compound  symmetry  system  theory  remark  result  experiment
Rh3Ni2CuAl6  C2/m  -  DFT (PBEsol)  -  E_f -0.78 eV/atom  -
Ti2Ir2In  #127  neutral missing iridium atom, 40-atom supercell, referenced to the pure elements  r²SCAN+SOC  -  energy of formation 2.38 eV  -
HfSi2C3(100) slab  #44  9.6 Å thick film  HISS  -  CBM depth below vacuum 2.97 eV  -
Zr4GaAl  P4/mcc  Sn substituting for Ga, 1 in 4  DFT (PBEsol)  -  electronic DOS in a window of about ±0.4 eV centered on the Fermi energy 1.067 states/eV per atom  -
Cr3MnO8  #8  -  hybrid DFT (HSE06)  -  calculated VBM–CBM gap 0.68 eV  -
Ba2RhNi  R3m  -  DFT (r2SCAN)  -  electronic DOS in a window of about ±0.2 eV centered on the Fermi energy 0.430 states/eV per atom; avg. Fermi velocity v_F 3.233 10⁵ m/s; spin polarization around the Fermi energy 15.83 %; largest atomic spin magnetic moment 0.074 Bohr magnetons  -
Sc2TiZn3(110) slab  #123  13.7 Å thick film  hybrid DFT (HSE06)  -  calculated VBM–CBM gap 0.00 eV  -
IrCo  P-6m2  (11-20) surface, 6.6 Å film  HISS  -  magnetization M 1.48 μB/atom  -
NbVMo2  #225  -  DFT (r2SCAN)  -  E_f -0.10 eV/atom  -
Ba3La4O9  R3  -  DFT (r2SCAN)  -  calculated VBM–CBM gap 3.34 eV  -
La2AgCu(100) slab  #31  7.0 Å thick film  DFT (r2SCAN)  -  average nearest-neighbor distance 2.956 Å; height difference between the highest and lowest nuclei in the film 4.732 Å; minimum interatomic distance 2.755 Å  -
stibnite Sb2S3  Pnma  sheet, 1 layer  HSE06@PBE  -  calculated VBM–CBM gap 1.96 eV  bulk Sb2S3 (antimonite, Pnma): band gap 1.7 eV
MnPdP  P31m  -  HISS  -  electronic DOS in a window of about ±0.4 eV centered on the Fermi energy 0.248 states/eV per atom; spin polarization around the Fermi energy 23.77 %; largest atomic spin magnetic moment 3.902 Bohr magnetons  -
SrPt3Ga2  #191  neutral hydrogen in an interstitial position, 36 atoms/cell  DFT (r2SCAN)  -  electronic DOS in a window of about ±0.4 eV centered on the Fermi energy 0.272 states/eV per atom  -
La3NiCu3  #12  -  PET-OMat-S (machine-learned potential)  -  lowest zone-center optical phonon frequency (negative if imaginary) 33.33 cm⁻¹  -
LaHf2Pd9  #123  titanium on the hafnium site, substitution level 1/4  DFT (r2SCAN)  -  electronic DOS in a window of about ±0.4 eV centered on the Fermi energy 0.157 states/eV per atom  -
In3NP2  #156  neutral missing nitrogen atom (site 2 of 2), 36 atoms/cell  r²SCANh  -  total spin magnetic moment of the cell 1 Bohr magnetons; largest atomic spin magnetic moment 0.074 Bohr magnetons  -
Li2TeCl6  #162  ultrathin sheet, 2-layer stack  HSE06+D3  -  cleaving energy 0.14 J/m2  -
TiNb2Zn6(10-10) slab  #191  18.9 Å thick film  WC  -  calculated VBM–CBM gap 0.00 eV  -
Ag2SnSTe2  Cm  Bi substituting for Te, 1 in 12  DFT-LDA  -  calculated energy gap between occupied and unoccupied states 0.000 eV  -
normal spinel NiAl2O4  -  -  DFT (r2SCAN)  doubtful: the run may have ended in a false, metastable or unconverged electronic or spin state  electronic DOS in a window of about ±0.4 eV centered on the Fermi energy 0.430 states/eV per atom; spin polarization around the Fermi energy -100 %  -
TaNb6C3N4  #8  neutral boron in an interstitial position, 42-atom supercell, referenced to the pure elements  vdW-DF  doubtful: it includes the strain energy of another functional's geometry  energy of formation -1.20 eV  -
CaPtGe  P31m  neutral Ca-on-Pt antisite (next to 6 Ca and 3 Ge), 27-atom cell  hybrid DFT (HSE06)  -  electronic DOS in a window of about ±0.4 eV centered on the Fermi energy 0.348 states/eV per atom  -
Co3NiSi2  Pmn21  Fe substituting for Co (site 2 of 3), 1 in 12  PET-OMat-S (machine-learned potential)  -  substitutional energy 0.25 eV  -